First-principles data

[r²SCAN+rVV10] In2S6Zn3 (P3m1): formation energy from the elements = -0.81 eV/atom
[r²SCAN] As4MoRb2Ru3 (C222): formation energy from the elements = -0.38 eV/atom
[r²SCAN] B2CeOs2 (Fddd): formation energy from the elements = -0.54 eV/atom
[r²SCAN] C14 Ni3SiW2: formation energy from the elements = -0.30 eV/atom
[r²SCAN] Co2Fe3Ga (P4/mmm): formation energy from the elements = -0.19 eV/atom
[r²SCAN+rVV10] CsK2Cu2Cl7 (Ccce): formation energy from the elements = -1.59 eV/atom
[HSEsol] As2BeCs2 (C2/c): formation energy from the elements = -0.42 eV/atom
[r²SCAN] GeLuRh (Pnma): formation energy from the elements = -1.04 eV/atom
[GGA-PBEsol] H3N7O2Si7 (P1): formation energy from the elements = -1.22 eV/atom
[r²SCAN+D4] C6H2O2Cl2 (P21/c): formation energy from the elements = -0.22 eV/atom
[r²SCAN+rVV10] AgF (P63/mmc): formation energy from the elements = -1.17 eV/atom; vs experiment: AgF (NaCl type, Fm-3m): formation enthalpy -48.5 kcal/mol (298 K)
[r²SCAN] CoGeNaO4 (Cmc21): formation energy from the elements = -1.57 eV/atom